DFT results

## TlAg2PdF8 in Cmmm, #65
r2SCAN results
hole mass (along b): 1.2 m_e
hole mass (along a): 10 m_e
hole mass (along c): 38 m_e

## Mg2Pd3Ag in P-3m1
r2SCAN results
absorption of a small sphere in water (400 to 700 nm): 25 μm²/μm³
absorption of a small sphere in water (700 to 1350 nm): 4.8 μm²/μm³

## Gd4Co3Ga16 in P4/mmm, #123
r2SCAN results
elastic constant (C11): 180 GPa
elastic constant (C12): 63.0 GPa
elastic constant (C13): 45.8 GPa
elastic constant (C33): 184 GPa
elastic constant (C44): 60.4 GPa
elastic constant (C66): 83.5 GPa

## KAlSb4 in Pnma, #62
HSE06 results
calculated band gap: 0.7 eV